Simulation summary

DFT (LDA) gives a (100)-oriented orthorhombic lanthanum rhodate surface (film thickness 8.6 Å) a mean distance to the nearest neighbour of 2.059 Å, a distance between the film's outermost nuclei of 7.655 Å and a shortest distance between two atoms of 1.948 Å.
DFT-PBEsol gives monoclinic ordered CdS0.2Te0.8 (space group #8) a theoretical gap between filled and empty levels of 0.171 eV.
SevenNet-0 (machine-learned potential) predicts that a (010)-oriented orthorhombic PbGeO4 surface (space group #65) (film thickness 6.9 Å) has a surface energy of 0.54 J/m².
DFT (LDA) gives a (11-20)-oriented trigonal AlGaNP surface (space group #156) (film thickness 3.5 Å) an electron affinity of 3.44 eV.
DFT-PBE predicts that Al-site Mg (Mg_Al) in rhombohedral ordered In0.5GaAl0.5O3 (space group #146) (site fraction 1/4) has a lattice constant a of 5.160 Å, a lattice constant c of 13.79 Å, a mean distance from the doped site to its 6 nearest neighbours of 2.098 Å and a change in volume per atom of 1.658 %.
DFT-PBEsol gives a neutral In-on-Al antisite (site 3 of 3) in InGa2Al3As6 (space group P1) (24-atom cell) a theoretical widest gap near the Fermi level of 0.529 eV and a theoretical gap between filled and empty levels of 0.529 eV.
DFT-PBE predicts that the (11-20) surface of LiNbO3-type ZnGeO3 (space group R3c) (5.1 Å film) has a mean distance to the nearest neighbour of 1.865 Å, a distance between the film's outermost nuclei of 4.393 Å and a shortest distance between two atoms of 1.761 Å.
DFT-PBE predicts that Cl substituting for S (site 2 of 3) in wurtzite-stannite Cu2CdGeS4 (space group Pmn21) (1 in 16) has a lattice constant a of 7.771 Å, a lattice constant b of 6.631 Å, a lattice constant c of 6.453 Å, a mean distance from the doped site to its 4 nearest neighbours of 2.600 Å and a change in volume per atom of 1.830 %.
DFT-PBE predicts that GeSiCSn (space group R3m) (remark: doubtful: it includes the strain energy of another functional's geometry) has an energy of formation of 0.41 eV per atom.
DFT-PBEsol gives monoclinic In2Al4P3As3 (space group #8) (remark: doubtful: it includes the strain energy of another functional's geometry) an energy of formation of -0.38 eV per atom.
PBE+D3(BJ) gives a neutral missing Nb atom (V_Nb) in hexagonal WNbS2Se2 (space group #187) (supercell of 24 atoms) a mean outward shift of the defect site's first shell of neighbours of -0.017 Å and a largest shift of a host atom of 0.054 Å.
AM05 gives hexagonal ordered W0.5Mo0.5N (space group #194) a density of states within about 0.4 eV of the Fermi level of 0.418 states/eV per atom.
LDA+SOC gives a sheet of Sn2SSe (space group Pmc21) (3 layers) (remark: doubtful) an ionization potential of 4.67 eV.
vdW-DF-C09 predicts that cubic ordered K0.5Na0.5ZnF3 (space group #225) has a theoretical band gap of 3.86 eV.
PBE+D3(BJ) predicts that neutral antisite Si on the Ge sublattice (Si_Ge) in cubic Si4GeC3 (space group #215) (supercell of 32 atoms) has a density of states within about 0.4 eV of the Fermi level of 0.100 states/eV per atom.
DFT-PBE gives a (11-20)-oriented rhombohedral TaVC2 surface (space group #166) (film thickness 7.7 Å) a density of states within about 0.2 eV of the Fermi level of 0.645 states/eV per atom.
DFT-PBEsol predicts that neutral antisite Se on the Te sublattice (Se_Te) (site 3 of 3) in a sheet of Hf3SSe2Te3 (relative to the pure elements, supercell of 27 atoms) (remark: doubtful: it includes the strain energy of another functional's geometry) has a defect formation energy of -0.72 eV.
BLYP gives the (10-10) surface of VNbC2 (space group R-3m) (4.4 Å film) a density of states within about 0.2 eV of the Fermi level of 0.529 states/eV per atom.
LAK gives the (11-20) surface of R8 Si (space group R-3) (11.8 Å film, hydrogen-capped) an ionization potential of 4.79 eV.
HSE03 gives Y2ScInN4 (space group R-3m) a theoretical widest gap near the Fermi level of 1.643 eV and a theoretical gap between filled and empty levels of 1.643 eV.
PET-OMat-S (machine-learned potential) predicts that Cu-site Co (Co_Cu) in tetragonal Cu2BaAs2 (space group #139) (site fraction 1/10) has a substitution energy of -0.10 eV.
DFT-PBE predicts that a (100)-oriented orthorhombic InNi2Sb surface (space group #31) (film thickness 5.8 Å) has a work function of 4.29 eV.
PBE+D3(BJ) predicts that a (11-20)-oriented trigonal ordered Mg0.25Cd0.25Zn0.5S surface (space group #156) (film thickness 9.8 Å) has an electron affinity of 3.68 eV.
DFT-PBE predicts that Co substituting for Li in LiH (space group Fm-3m) (1 in 27) has a lattice constant a of 4.006 Å, a mean distance from the doped site to its 6 nearest neighbours of 1.791 Å and a change in volume per atom of -1.419 %.